Simulation summary

r²SCAN + spin-orbit coupling gives n-type carriers in BaBi<sub>6</sub>O<sub>4</sub>(PO<sub>4</sub>)<sub>4</sub> [No. 2] a Seebeck coefficient at 600 K (doping 1e+18 per cm³) of -734 μV/K, a Seebeck coefficient at 600 K (doping 1e+19 per cm³) of -535 μV/K, a Seebeck coefficient at 600 K (doping 1e+20 per cm³) of -336 μV/K and a Seebeck coefficient at 600 K (doping 1e+21 per cm³) of -134 μV/K.